Calculated properties

Within r²SCAN, the (110) facet of orthorhombic Nb5Al (Cmmm) is found to have a work function φ of 4.17 eV.
rhombohedral Y6WO12 (R-3) was studied in r2SCAN+rVV10, where its E_form equals -3.69 eV atom⁻¹. As measured, it has a formation enthalpy of -6694 kJ/mol.
Within r²SCAN, the (101) facet of tetragonal Nb6RhPd (P4/mmm) is found to have a surface energy γ of 2.49 J/m2.
Within r²SCAN, monoclinic CrFeSi2 (P21) is found to have an E_form of -0.21 eV atom⁻¹.
hexagonal Sr5Bi3 (P63/mcm) was studied in r2SCAN+rVV10, where its incompressibility equals 31 GPa.
Within r2SCAN+rVV10, the (114) facet of tetragonal CaSn4Te5 (I4/mmm) is found to have a surface energy γ of 0.38 J/m2.
Within r²SCAN, the (111) facet of orthorhombic LaNiSi2 (Cmcm) (nonmagnetic calculation) is found to have a work function φ of 3.75 eV.
Within r2SCAN+rVV10, monoclinic Ge4SiS6 (Cc) is found to have an incompressibility of 19 GPa.